Calculated properties

Compound	Space group	System	Functional	Remark	Result
Mn3IrRhSe8	Cm	at 4 GPa	DFT-PBEsol	not the ground state	net magnetization 0.60 μB/atom
beryllium sodium fluoride (BeNa2F4)	I-42m	-	DFT-PBEsol	without LO-TO splitting	highest-frequency Γ mode without LO–TO splitting 793 cm^-1
intermetallic TaPd8	I4/mmm	-	SevenNet-0 (machine-learned potential)	-	formation enthalpy -0.31 eV/atom
LiBSe2	I-42d	-	EV93	-	average high-frequency dielectric constant 5.909; n_avg (long-wavelength limit, mean over directions) 2.431